DFT results

[r²SCAN] RhAl (space group Pm3̄m), Cd solute, rich limits from the elemental reference phases or the onset of spontaneous vacancy formation, neglecting secondary compound phases (remark: this method missed its lab check; may not be converged with the cell's size; this route is in doubt): activation energy for Rh-vacancy-mediated diffusion at equilibrium under Rh-rich conditions, referenced to the most stable site = 8.89 eV, activation energy for Rh-vacancy-mediated diffusion at equilibrium under Al-rich conditions, referenced to the most stable site = 3.54 eV